DFT results

Formula	Symmetry	Case	Functional	Remark	Result
rhombohedral Na3AuCd2S2	R-3m, #166	-	DFT-PBE	-	magnetic moment 0.0 μB/atom
cubic InGe7	P-43m, #215	-	DFT-r2SCAN	-	calculated band gap 0.0 eV
tetragonal Hf3Zr3NiTe2	I4mm, #107	-	DFT-r2SCAN	-	magnetic moment 0.0 μB/atom
monoclinic LaIO4	Cc, #9	-	a learned potential, harmonic, on a structure that the potential relaxed and DFT didn't	-	lowest optical phonon at Γ (negative if imaginary) by a learned potential 42 cm⁻¹; highest phonon at Γ without the LO shift by a learned potential 831 cm⁻¹; lowest phonon among the waves that double the cell (negative if imaginary) by a learned potential 24 cm⁻¹; most imaginary phonon (negative, or 0 if there is none) by a learned potential 0 cm⁻¹; top of the phonon spectrum by a learned potential 849 cm⁻¹; mean phonon frequency by a learned potential 324 cm⁻¹
tetragonal CsLiCl2	P4/nmm, #129	-	DD-r2SCANH with spin-orbit coupling	-	excess of the least direct gap over the band gap by DD-r2SCANH 0.18 eV
Cu2SbS4	P-3m1	-	DFT-PBEsol	-	magnetic moment 0.0 μB/atom
tetragonal sodium hydroxide	P4/nmm, #129	-	DFT-HSE06	-	calculated least direct gap 5.38 eV
CaHgSn	P63mc	temperature: 300, doping: 20	a constant relaxation time in r2SCAN with spin-orbit coupling	-	Seebeck coefficient with 10²⁰ electrons per cm³ at 300 K from the bands alone -42 μV/K; Seebeck coefficient with 10²⁰ holes per cm³ at 300 K from the bands alone -21 μV/K
CaMg2As2	P-3m1	-	r2SCAN, averaged at 300 K	-	mean hole mass 0.43 mₑ
trigonal Hg4ZrCl6	P-31m, #162	-	r2SCAN+rVV10, for the best-conducting or the mean polarisation	above a zero of ε1 at 2.65 eV that is too damped to count	energy of the lowest plasmon for the best-conducting or the mean polarisation 15.95 eV
rhombohedral ScTiB2C	R3m, #160	-	DFT-r2SCAN	-	magnetic moment 0.0 μB/atom
tetragonal Cs2RbKCl4	P4/mmm, #123	-	the Bethe-Salpeter equation (on r2SCAN's bands)	-	binding energy of the lowest singlet exciton by the Bethe-Salpeter equation 0.840 eV; height of the first bright exciton above the lowest singlet 33 meV; separation of the lowest singlet from the first that isn't dark 33 meV; height of the lowest singlet exciton above the lowest triplet 152.0 meV